DFT results

tetragonal MgBeSn₂P₄ (I4̄), mobile electrons
functional: HSE06 + SOC
Seebeck coefficient at 900 K and a carrier concentration of 1e+18 cm⁻³: -680 μV K⁻¹
Seebeck coefficient at 900 K and a carrier concentration of 1e+19 cm⁻³: -483 μV K⁻¹
Seebeck coefficient at 900 K and a carrier concentration of 1e+20 cm⁻³: -297 μV K⁻¹
Seebeck coefficient at 900 K and a carrier concentration of 1e+21 cm⁻³: -144 μV K⁻¹